Simulation summary

r²SCAN run on Zn-doped AlAs (F-43m, 3.4×10²⁰ cm⁻³, 1.56% of Al sites substituted), periodic charge-neutral doping, pristine r2SCAN lattice constants, SOC not included (remark: the same calculation in HSE06 missed its lab check) finished: calculated dopant-induced band-gap change ΔE_g between host-derived band edges = -0.048 eV